First-principles data

At the r²SCAN+rVV10 level, the etch step *PdCl + *Cl → PdCl2(g) (the Pd is an adatom, and takes Cl from the terrace) on Pd(111) with 1.0 Cl/nm² on the terrace (1.05 nm² slab cell) (remark: r2SCAN+rVV10's magnetism here may be an artefact) shows a Pd-Cl separation at the saddle point (bond formed in the reaction) of 3.10 Å, a Pd–Cl separation at the saddle point (shortest of 3 bonds broken in the reaction) of 2.60 Å, a length of the longest of 3 scissile Pd-Cl bonds in the transition-state geometry of 4.69 Å and a lower bound on the imaginary frequency of the transition state of 62 cm⁻¹.